formula	space group	functional	bulk modulus [GPa]
CoNi2Ga3	P4/mmm	SevenNet-0 (machine-learned potential)	158
TaTiGeSi3	C2	PET-OMat-S (machine-learned potential)	152
Pt3Sn2Pb	R32	DFT (PBEsol)	134
NiPt5Co2	I4/mmm	DFT (PBEsol)	260